Within ωB97M-V//r2SCAN+rVV10, trimethyl(pyrrolidino)silane adsorbed on amorphous SiO2 with 4.1 OH per nm² (adsorbed without dissociation, 0.69/nm²) (remark: the same calculation in r2SCAN+rVV10 missed its lab check; one small patch, and a learned potential made the glass; the surface is metastable, as it has a lower form; at best metastable, as a reacted form is lower in r2SCAN+rVV10) is found to have an adsorption energy E_ads (negative = exothermic) of -1.12 eV.

SiMe3(OMe) adsorbed on bare α-Al2O3(0001) (adsorbed without dissociation, 0.73/nm²) was studied in HSE06-D3//r2SCAN+rVV10 (remark: not checked against measurements; at best metastable, as a reacted form is lower in r2SCAN+rVV10), where its adsorption energy E_ads (negative = exothermic) equals -2.15 eV.

SiMe3(NEt2) adsorbed on hydroxylated monoclinic HfO2(-111), with 2.3 terminal OH and 2.3 bridging OH per nm² (coverage 0.76 per nm², intact) was studied in r2SCAN+rVV10 (remark: not checked against measurements), where its adsorption energy E_ads (negative = exothermic) equals -1.07 eV.

Within r2SCAN+rVV10, CoCp2 adsorbed on bare AlN(10-10) (adsorbed without dissociation, 1.08/nm²) (remark: not checked against measurements; partly dissociated, with a bond stretched by over 18%; a dense layer's value rather than a lone molecule's; at best metastable, as a reacted form is lower in r2SCAN+rVV10) is found to have an adsorption energy E_ads (negative = exothermic) of -1.78 eV.

Within rev-vdW-DF2, C6H6 on O-precovered Mo(110) (11.4 O/nm²) (in-plane cell area 1.75 nm²) (remark: this method missed its lab check on clean surfaces; the layer has a lower arrangement that the search missed) is found to have an E_ads (negative if bound) of -1.00 eV.

SiPh(OMe)3 adsorbed on amorphous Si3N4 with 4.3 NH2 and 4.3 NH per nm² (coverage 0.43 per nm², intact) was studied in RPBE-D3//r2SCAN+rVV10 (remark: not checked against measurements; one small patch, and a learned potential made the glass; the surface is metastable, as it has a lower form), where its adsorption energy E_ads (negative = exothermic) equals -1.08 eV.

CoCp(CO)2 adsorbed on Co/Si-terminated CoSi2(110) was studied in r2SCAN+rVV10//rev-vdW-DF2 (remark: the same calculation in rev-vdW-DF2 missed its lab check), where its E_ads (negative if bound) equals -2.11 eV and its ΔEf [Co(s), CH4(g), H2O(g), H2(g) reference] equals 9.11 eV.

hexafluorobutadiene adsorbed on θ-TaN(0001), with a full layer of NH in the places of the next N (adsorbed without dissociation, 1.12/nm²) was studied in rev-vdW-DF2 (remark: not checked against measurements; an idealized termination), where its adsorption energy E_ads (negative = exothermic) equals -0.35 eV.

cyclo[CH2CH2CH2CHCH] adsorbed on Mo/Si-terminated tetragonal MoSi2(110) was studied in RPBE//rev-vdW-DF2 (remark: the same calculation in rev-vdW-DF2 missed its lab check), where its E_ads (negative if bound) equals 0.13 eV and its formation energy relative to CH4(g) and H2(g) equals 5.50 eV.

Within RPBE-D3//r2SCAN+rVV10, AlMeCl2 adsorbed on Si0.5Ge0.5(100)-(2×1), with one H on each dimer atom (coverage 0.82 per nm², intact) (remark: not checked against measurements; one random arrangement of the alloy; counts from the monomer, though the vapour can be largely dimers) is found to have an adsorption energy E_ads (negative = exothermic) of -0.66 eV.

Within rev-vdW-DF2//r2SCAN+rVV10, TiCl4 adsorbed on GaN(0001) with OH on 3/4 of the top Ga atoms and H2O on the remaining 1/4 (adsorbed without dissociation, 0.95/nm²) (remark: not checked against measurements; partly dissociated, with a bond stretched by over 18%; the slab has an unscreened polarization field; the surface is metastable, as it has a lower form; a bond of the surface opens) is found to have an adsorption energy E_ads (negative = exothermic) of -1.00 eV.

Within rev-vdW-DF2, CH4 adsorbed on bare NiSi(010), in the setting Pnma, whose b is the shortest axis (coverage 0.89 per nm², intact) (remark: not checked against measurements; the thin slab distorts; the surface is metastable, as it has a lower form) is found to have an adsorption energy E_ads (negative = exothermic) of -0.12 eV.